| compound | space group | system | method | remark | result |
|---|---|---|---|---|---|
| HfSTe | - | 2D sheet | PBE+D3(BJ) | - | formation energy -1.14 eV per atom |
| orthorhombic TaWSiGe | Pmm2, no. 25 | 1/1 superlattice | r²SCAN | - | formation energy -0.02 eV per atom |
| monoclinic RuPtIr2Co2 | Pm, no. 6 | 1/1 superlattice | GGA-PBEsol | - | net magnetic moment 0.50 μB per atom |
| TaTiCN | P3m1 | - | GGA-PBE | - | volume 10.9 Å³ per atom |
| MoSSe | - | sheet, two layers, parallel, S over Mo | PBE+D3(BJ) | - | lattice constant a 3.215 Å; mean distance to the nearest neighbour 2.446 Å; height between the outermost atoms 9.403 Å; spacing of the two layers' centres 6.160 Å |
| WSeTe | - | 2D sheet, bilayer, 0° twist, Te atop W | rVV10 | - | calculated band gap 0.72 eV |
| orthorhombic Fe4Co2AgAu | Pmmm, no. 47 | 1/1 superlattice | GGA-PBE | - | volume 13.3 Å³ per atom |
| rhombohedral Nb2Mo3W3 | R-3m, no. 166 | 1/1 superlattice | GGA-PBE | - | calculated band gap 0.00 eV |
| InTe | - | 2D sheet | PBE+D3(BJ) | - | lattice constant a 4.305 Å; mean distance to the nearest neighbour 2.823 Å; height between the outermost atoms 5.612 Å |
| hexagonal TiTaN2 | P-6m2, no. 187 | - | GGA-PBE | - | volume 10.2 Å³ per atom |
| Mn2NiCuSb2 | P-4m2 | - | SCAN | - | net magnetic moment 1.49 μB per atom |
| trigonal ScInO3 | P-3m1, no. 164 | 2/2 superlattice | GGA-PBEsol | - | formation energy -2.52 eV per atom |
| monoclinic Ga4N2AsP | P21, no. 4 | 2/2 superlattice | optB88-vdW | - | volume 16.6 Å³ per atom |
| rhombohedral InGaSbBi | R3m, no. 160 | 4/4 superlattice | PET-MAD-S 1.6 (machine-learned potential) | - | formation energy -0.12 eV per atom |
| WGe2 | I4/mmm | - | SevenNet-0 (machine-learned potential) | - | shear modulus (Hill average) 45.20 GPa; Young's modulus (Hill average) 124.3 GPa; elastic constant C11 199.5 GPa; elastic constant C12 147.9 GPa; elastic constant C13 127.2 GPa; elastic constant C33 303.3 GPa |
| monoclinic Ga2AlInO6 | Cm, no. 8 | 1/1 superlattice | SevenNet-l3i5 (machine-learned potential) | - | elastic Debye temperature 494.0 K |
| trigonal BaSrPt2P2 | P-3m1, no. 164 | - | GGA-PBEsol | - | density 8.291 g/cm³; mean distance to the nearest neighbour 2.682 Å; lattice constant a 4.099 Å; lattice constant c 9.319 Å; mean distance from P to its 3 nearest neighbours 2.367 Å |
| triclinic HfZrSn2O8 | P-1, no. 2 | 1/1 superlattice | GGA-PBEsol | - | hole mass (harmonic mean over directions) 1.813 m_e |
| HfZrSSeTe2 | P3m1 | 2 + 2 superlattice | LDA | - | density of states within about 0.4 eV of the Fermi level 0.259 states/eV per atom |
| orthorhombic HfV2TiSi8 | Amm2, no. 38 | - | LDA | - | density of states within about 0.4 eV of the Fermi level 0.515 states/eV per atom |
| rhombohedral Hf3CN | R32, no. 155 | - | MACE-MPA-0 (machine-learned potential) | - | volume 14.4 Å³ per atom |
| PbSiGe2 | P3m1 | - | GGA-PBEsol | - | formation energy 0.27 eV per atom |
| orthorhombic Ta4Si3Ge | Pmmm, no. 47 | - | GGA-PBE | doubtful: it includes the strain energy of another functional's geometry | formation energy -0.17 eV per atom |
| SiMoN2 | P63/mmc | - | r²SCAN | - | density of states within about 0.4 eV of the Fermi level 0.266 states/eV per atom |